MoSSe (Cm); r²SCAN+rVV10; enthalpy of formation: -0.91 eV atom⁻¹
CaCu2P2 (I4/mmm); r²SCAN; lowest zone-center optical phonon frequency (negative if imaginary): -65.34 cm-1
Mo2Al (Cmcm); PET-OMat-S (machine-learned potential); compression modulus: 185 GPa
PbSi₇ (Cmm2); HSE (remark: doubtful: it includes the strain energy of another functional's geometry); enthalpy of formation: 0.25 eV atom⁻¹